First-principles data

Q: What does r2SCAN meta-GGA give for SrPdZnSn2 (space group P4/nmm)?
A: The real part of the dielectric function at 633 nm is -4.9 and the dielectric loss factor ε″ at 633 nm wavelength is 12.

Q: What does r2SCAN meta-GGA give for LaRuGeF (space group P4/nmm)?
A: The real part of the dielectric function at 633 nm is 4.9 and the dielectric loss factor ε″ at 633 nm wavelength is 14.